According to r2SCAN meta-GGA, Sc3InGa4O12 (space group C2/m) has a harmonic average of the effective mass of holes over crystal directions of 1.618 m0 and a mixing enthalpy with respect to P63/mmc InGaO3 and P63/mmc ScGaO3 of 7.528 meV/atom.
At the MGGAC level, Hf2ZrS4Se2 (space group C2) shows a harmonic average of the effective mass of holes over crystal directions of 0.805 m0.